Calculated properties

| formula | symmetry | case | theory | remark | result |
|---|---|---|---|---|---|
| hydroxylated β-Ga2O3(010) surface with 5.8 terminal and 5.8 bridging OH groups per nm² | - | adsorbed product of the step O-GaEt2* + H2O → O-GaEt(OH)* + C2H6 (earlier: GaEt3 binds at O-H and loses Et as C2H6), surface coverage 0.73 nm⁻² | r2SCAN on r2SCAN+rVV10 geometries | the product may have lower forms | ΔVL on adsorption with respect to the adsorbate-free substrate -0.30 eV |
| MoI4 adsorbed on Si-terminated Mo3Si(110) with 8.9 × 10¹⁴ atoms/cm² of predeposited Si | - | simulation cell of 1.35 nm² in the surface plane | RPBE//rev-vdW-DF2 | the same calculation in rev-vdW-DF2 missed its lab check on clean surfaces; it may split as it lands | change in adsorption energy relative to the clean surface (positive = weaker binding) 1.24 eV |
| HfO2 | Pca21 | La on Hf's site next to Zr on Hf's site, charge 0, spin 1/2, about C1 symmetry, nucleus: Hf with 7 O at 2.03 to 2.26 Å, 4.01 Å from the atom with the most spin | HSE06 hybrid DFT | a lower, rearranged state exists; the electron may be partly the host's own | spin-up minus spin-down electron count in the atom's Voronoi cell 0.007 electrons; p contribution to the site's PAW-sphere spin magnetisation 0.003 electrons; integrated d spin density inside the atomic PAW sphere 0.003 electrons |
| Ta2N | P-31m | Cd migration by the vacancy mechanism, on Ta's site, paired with a vacancy of Ta | RPBE on r2SCAN geometries | not checked against measurements; activation energies built on it missed their lab check | Em in the (001) plane 3.77 eV; upper limit on the migration energy for diffusion in all three dimensions 4.36 eV; energy of the highest solute–vacancy exchange transition state above the lowest-energy solute–vacancy pair 0.88 eV |
| AlN | - | point defect Mo_Al, charge +1, spin 1, about C3v symmetry, nucleus: Al with 4 N at 1.87 to 1.91 Å, 3.18 Å from the atom with the most spin, mean of 6 alike | r2SCAN on HSE06 geometries | the isotropic part lacks core polarization | ²⁷Al isotropic hyperfine coupling constant 11.0 MHz; ²⁷Al anisotropic hyperfine constant b (A∥ = a + 2b) 1.03 MHz |
| ordered Hf0.5Zr0.5O2 | #7 | nearest-neighbor W_Hf–H_i pair, net spin moment: 1 μB for charge 0, 2 μB for charge -1, metastable defect configuration for charge -1 | r2SCAN + one-dimensional multiphonon theory with HSE06 coupling | the carrier changes its orbital on the way; from an extrapolated curve; such values missed their lab check badly, and real capture can be far faster | direct nonradiative multiphonon electron capture cross section at room temperature, initial charge state 0 4.1e-15 cm² |
| 5-atom Mg cluster on clean beta-phase Mo2N(001) | - | most stable horizontal arrangement | DFT (PBEsol) | - | minimum intra-cluster Mg-Mg bond length 3.01 Å; shortest distance to a surface N atom 2.11 Å; cluster net charge from Bader analysis 4.98 e; net spin magnetization of the cluster by Hirshfeld partitioning 0.0 μB; E_adh (vs. isolated cluster at its as-adsorbed geometry, positive if bound) 9.70 eV |
| a-In–Ga–Zn–O with cation ratio In:Ga:Zn = 5:1:6 | - | O atom (bonded to 1 In and 3 Zn; 2.92 Å from the defect) at an O vacancy with one H 2.6 Å away (charge -1; as H on metal; the missing O was bonded to 2 In and 2 Zn; the metals nearest to the vacant site are In at 1.6 Å, In at 1.9 Å, Zn at 2.6 Å, Zn at 2.7 Å and Zn at 2.9 Å) | HSE06 on r2SCAN geometries | such values missed their lab check; a learned potential made the glass; it may ionize in a larger cell; metals trap two of the electrons, and in HSE06 such forms are almost never as stable as charge +1 | ¹⁷O quadrupole coupling C_Q (eQV_zz/h) -2.00 MHz |